Computed values

Q: What does HSE06 give for monoclinic GePtS3Se [Pm]?
A: The calculated direct band gap is 1.816 eV.